Simulation summary

[DFT-PBEsol] Nb2Cr2C3 in C2/m, #12: shear modulus G = 164 GPa, elastic modulus (E) = 406 GPa
[DFT-PBEsol] SrAs2O6 in P-31m, #162: shear modulus G = 62 GPa, elastic modulus (E) = 158 GPa
[DFT-r2SCAN] Ni5Zn2Sb in Cmmm: shear modulus G = 47 GPa, elastic modulus (E) = 130 GPa
[DFT-r2SCAN] Ca4Ni2RuC5 in C2, #5: shear modulus G = 30 GPa, elastic modulus (E) = 81 GPa